RPBE on rescaled r2SCAN geometries gives a free-standing 2.29 nm thick (110) film of OsSi in Pm-3m (11 atomic layers, 300 K, current along [001]) (remark: not checked against measurements) a ballistic conductance per unit width at E − EF = -0.2 eV of 20.3 G₀/nm, a ballistic conductance per unit width at E − EF = -0.1 eV of 18.7 G₀/nm, a ballistic conductance per unit width at E − EF = +0.1 eV of 16.4 G₀/nm and a ballistic conductance per unit width at E − EF = +0.2 eV of 16.7 G₀/nm.
PBEsol on rescaled r2SCAN geometries predicts that an unsupported (001) film with a thickness of 1.07 nm, made of TiSi2 (titanium disilicide) in Cmcm, #63 (at 300 K, for charge transport in the [100] direction in a slab of 6 atomic planes) (remark: not checked against measurements) has a ballistic electrical conductance per unit transverse length of 5.69 G₀/nm, a ballistic conductance per unit area of 0.414 ×10¹⁵ S/m², a ballistic conductance per unit area relative to bulk of 1.09 and a conductivity relative to bulk at the same constant relaxation time of 1.04.
r²SCAN gives an unsupported (10-11) film with a thickness of 0.45 nm, made of Ti (titanium) in P6_3/mmc, #194 (thickness 4 atomic layers, two Ti-terminated surfaces, each cut 0.37 Å above the underlying layer, T = 300 K, I ∥ [1-210]) (remark: not checked against measurements; magnetic here, unlike the bulk, perhaps spuriously; very sensitive to the Fermi level) a ballistic conductance per unit width at E − EF = -0.2 eV of 1.20 G₀/nm, a ballistic conductance per unit width at E − EF = -0.1 eV of 0.543 G₀/nm, a ballistic conductance per unit width at E − EF = +0.1 eV of 0.632 G₀/nm and a ballistic conductance per unit width at E − EF = +0.2 eV of 1.97 G₀/nm.